Computed values

When a dilute solid solution of sodium in Zr3C2 [R-3m] is calculated with r2SCAN, the heat of solution of Na is 3.17 eV, the heat of solution of Na at saturation is 3.17 eV and the change of volume by one atom of Na is 3.1 Å³.